Calculated properties

Calculations on B diffusion along the coincidence interface of Rh(111) with TiN(001) (matched at 16:11 surface cells, rotated by 4.3°, TiN strained by 2.4% and -0.8%) with RPBE (remark: the same calculation in r2SCAN missed its lab check; an idealized interface) yield an energy of the substitutional B above the most stable state of B there of 1.22 eV and an energy of the interstitial B above the most stable state of B there of 0.00 eV. Calculations on B diffusing along the (20-21)[1-210] STGB of hcp Ru with PBEsol (remark: the same calculation in r2SCAN missed its lab check) yield an energy of the substitutional B above the most stable state of B there of 0.93 eV and an energy of the interstitial B above the most stable state of B there of 0.00 eV. With RPBE, we obtain for B diffusion along the Σ7 (321)[-111] symmetric tilt grain boundary in bcc Mo (remark: the same calculation in r2SCAN missed its lab check) an energy of the substitutional B above the most stable state of B there of 1.09 eV and an energy of the interstitial B above the most stable state of B there of 0.00 eV. With r²SCAN, we obtain for B grain-boundary diffusion in fcc Ir along the Σ5 (210)[001] symmetric tilt boundary (remark: this method missed its lab check) an energy of the substitutional B above the most stable state of B there of 1.16 eV and an energy of the interstitial B above the most stable state of B there of 0.00 eV.